Q: What does PBEsol+SOC give for TaMo (No. 227)?
A: The density of states within about 0.2 eV of the Fermi energy is 0.707 states/eV per atom.

Task: estimate the MACE-MPA-0 (machine-learned potential) result for SiZrGe2O8 (P-42m).
Answer: ΔHf -2.33 eV atom⁻¹

Task: estimate the r2SCAN result for CrPt2Ni (No. 119) (remark: doubtful).
Answer: ΔHf -0.24 eV atom⁻¹

Task: estimate the HSE12s result for MgGa (No. 12).
Answer: density of states within about 0.2 eV of the Fermi energy 0.343 states/eV per atom and mean Fermi speed 11.22 10⁵ m/s